| Crystal | Space group | System | Theory | Remark | Result |
|---|---|---|---|---|---|
| anatase titania | - | magnesium–yttrium complex (Mg_Ti–Y_Ti) | HSE06 | the host may rearrange around Mg_Ti–Y_Ti(+1); a lower state of Mg_Ti–Y_Ti(+1) may be missing | spin magnetic moment in the +1 charge state 2 μB |
| gallium(III) nitride | - | iron–gallium complex (Fe_Ga–Ga_i) | HSE06 | Fe_Ga–Ga_i(+3) has rearranged away from the named sites | spin magnetic moment in the +3 charge state 5 μB |
| m-hafnium dioxide | - | tin–tungsten complex (Sn_Hf–W_Hf) | HSE06 | another spin is within 0.1 eV | spin magnetic moment in the -3 charge state 3 μB |
| germanium | - | tin-vacancy complex (Sn_Ge–V_Ge) | HSE06 | - | spin magnetic moment in the -1 charge state 1 μB; spin magnetic moment in the -2 charge state 0 μB |
| rutile stannic oxide | - | tantalum–zinc complex (Ta_Sn–Zn_Sn) | HSE06 | - | spin magnetic moment in the +1 charge state 2 μB; spin magnetic moment in the 0 charge state 1 μB; spin magnetic moment in the -1 charge state 0 μB |
| β-Si3N4 | P63/m | C on N's site next to C on N's site | HSE06 | - | spin magnetic moment in the 0 charge state 0 μB; spin magnetic moment in the -2 charge state 0 μB |
| IGZO | P2/m | hydrogen–hydrogen complex (H_i–H_i), ordered alloy | HSE06 | - | spin magnetic moment in the +2 charge state 0 μB |
| rutile GeO2 | P42/mnm | N on O's site next to Si on Ge's site | HSE06 | - | spin magnetic moment in the 0 charge state 1 μB; spin magnetic moment in the -1 charge state 0 μB |
| α-quartz SiO2 | P3221 | vacancy of Si next to interstitial H | HSE06 | - | spin magnetic moment in the +1 charge state 2 μB; spin magnetic moment in the 0 charge state 1 μB; spin magnetic moment in the -2 charge state 1 μB |
| HfZrO4 | Pc | W on Hf's site, an ordered alloy | HSE06 | some electrons of W_Hf(-6) may be the host's own; W_Hf(-6) may not be converged; the host may rearrange around W_Hf(-6) | spin magnetic moment in the -6 charge state 0 μB |
| α-aluminium oxide | - | gallium–magnesium complex (Ga_Al–Mg_Al) | HSE06 | another spin is within 0.1 eV | spin magnetic moment in the +2 charge state 3 μB |
| diamond cubic Si | Fd-3m | N on Si's site next to interstitial Ni | HSE06 | - | spin magnetic moment in the +1 charge state 0 μB |